In2CaTe4 (No. 125) by r2SCAN meta-GGA -> density ρ 5.34 g cm⁻³, energy above the lowest-energy combination of other phases 46 meV atom⁻¹, cohesive energy of the solid 3.11 eV/atom
Ca10Al6Si13N30 (P1) by r2SCAN meta-GGA -> density ρ 3.25 g cm⁻³, energy above the lowest-energy combination of other phases 63 meV atom⁻¹, cohesive energy of the solid 5.60 eV/atom